NiAgCu2 (space group R3m) by DFT-r2SCAN => lattice constant a 2.639 angstrom, cell length c 25.35 angstrom, theoretical density 9.569 g/cm3, mean nearest-neighbor separation 2.522 angstrom, shortest interatomic distance 2.471 angstrom